La2YTaO7 (Cmmm, No. 65) (at 5 GPa) was studied in HSE06@PBE, where its calculated minimum direct band gap equals 4.790 eV.

NiCu2Al2 (R3m, No. 160) was studied in EAM (force field) (remark: doubtful: it relaxed to a cell whose proportions differ from the given one's by over 8%), where its bulk elastic modulus equals 79 GPa.

Within PET-OMat-S (machine-learned potential), Si2CGe (P3m1) (remark: without LO-TO splitting) is found to have a top zone-centre optical mode of 678 cm-1.

Within LDA (VWN), MoNb2N3 (P-3m1, No. 164) is found to have a calculated band gap of 0.00 eV.

Within DFT-LDA, Mo4As3P (C2, No. 5) (+1% biaxial strain in the (100) plane, other dimensions held) is found to have a density of states N(E) averaged over approximately EF ± 0.2 eV of 0.681 states/eV per atom, a strain energy Es of 4.628 meV atom⁻¹ and a mean in-plane stress σ∥ (positive = tensile) of 4.966 GPa.

face-centered tetragonal indium metal was studied in PBE+D3(BJ), where its density of states N(E) averaged over approximately EF ± 0.2 eV equals 0.454 states/eV per atom, its mean carrier speed at the Fermi energy equals 14.88 10⁵ m/s, its C11 equals 48.83 GPa, its C12 equals 34.81 GPa, its C13 equals 38.70 GPa and its C33 equals 45.34 GPa. In experiments on In (I4/mmm), the C11 is 44.5 GPa (single crystal, 293 K), the C12 is 39.4 GPa (tetragonal, single crystal, 300 K, adiabatic), the C13 is 41.5 GPa (body-centered tetragonal, single crystal, 298 K, adiabatic) and the C33 is 44.9 GPa (tetragonal, single crystal).

Within SevenNet-l3i5+D3(BJ) (machine-learned potential), InGa3Te4 (P3m1, No. 156) is found to have a GH of 11.45 GPa, a Young's modulus E in the Hill approximation of 30.29 GPa, a C11 of 58.52 GPa, a C12 of 28.52 GPa, a C13 of 15.37 GPa and a C33 of 34.50 GPa.

Within LAK, Na2TiCrO6 (P4/mmm, No. 123) (remark: doubtful: it includes the strain energy of another functional's geometry) is found to have a formation energy per atom of -2.17 eV/atom.

Within GGA-PBE, an ultrathin sheet of TiVP2S6 (+1.6% biaxial strain in its plane) (remark: doubtful) is found to have a density of states N(E) averaged over approximately EF ± 0.2 eV of 0.259 states/eV per atom, a spin polarization near the Fermi level of -99.57 % and a largest local magnetic moment (spin contribution) of 1.834 μ_B.

Within RPBE, Eu4Ag3InAs4 (P-6m2, No. 187) is found to have a largest local magnetic moment (spin contribution) of 7.149 μ_B.

HfZrTi2N4 (Cm, No. 8) was studied in GGA-PBEsol, where its formation energy per atom equals -1.93 eV/atom.

ZrTiGe2Si2 (P2, No. 3) was studied in r²SCAN, where its density of states N(E) averaged over approximately EF ± 0.4 eV equals 0.343 states/eV per atom.

SrCaTi2O6 (Cmcm, No. 63) (+2% biaxial strain in the (001) plane, other dimensions held) was studied in PW91 (remark: doubtful), where its conduction-band effective mass equals 0.73 mₑ.

SnSTe (R3m, No. 160) (on the lattice of ReSTe) was studied in r2SCAN+D3(BJ), where its density of states N(E) averaged over approximately EF ± 0.2 eV equals 0.425 states/eV per atom and its mean carrier speed at the Fermi energy equals 9.110 10⁵ m/s.

HgVAl4Se8 (F-43m, No. 216) was studied in GGA-PBEsol, where its formation energy per atom equals -0.64 eV/atom.

Fe2CoNi (Pmmm) was studied in GGA-PBE, where its density of states N(E) averaged over approximately EF ± 0.2 eV equals 1.159 states/eV per atom, its mean carrier speed at the Fermi energy equals 2.767 10⁵ m/s, its spin polarization near the Fermi level equals -5.55 % and its largest local magnetic moment (spin contribution) equals 2.284 μ_B.

NbPtNi (Imm2, No. 44) (on the lattice of VPtNi) was studied in GGA-PBEsol, where its average nearest-neighbor distance ⟨dNN⟩ equals 2.572 Å and its average distance from the Nb site to its 12 nearest neighbors equals 2.619 Å.

Within GFN1-xTB (tight binding), CoNi2Si6 (Immm, No. 71) is found to have a volume of 14.4 Å³ per atom.

SnGeSi2O8 (P3, No. 143) (+2.4% biaxial strain in the (0001) plane) was studied in rigid-ion Morse (force field), where its volume equals 20.6 Å³ per atom.

Li2TaPO6 (R3, No. 146) was studied in MACE-MPA-0 (machine-learned potential), where its GH equals 120.7 GPa, its Young's modulus E in the Hill approximation equals 288.3 GPa, its C11 equals 299.8 GPa, its C12 equals 50.71 GPa, its C13 equals 98.50 GPa and its C33 equals 330.4 GPa.

Within CHGNet 0.3.0 (machine-learned potential), Ti6CN5 (P2/m) (+0.8% biaxial strain in the (001) plane) is found to have a volume of 9.7 Å³ per atom.

Within rVV10, Ta2O5 (Cmmm) (+2% biaxial strain in the (100) plane) is found to have a calculated band gap of 2.23 eV. In the lab, Ta2O5 (phase not stated) shows a band gap of 4.0 eV (n-type).

Within GGA-PBE, Co3Fe (Pm-3m, No. 221) is found to have a net magnetic moment μ of 1.78 μB/atom.

Ni5S8 (C2/m) (-1% biaxial strain in the (001) plane) was studied in GGA-PBE, where its volume equals 15.3 Å³ per atom.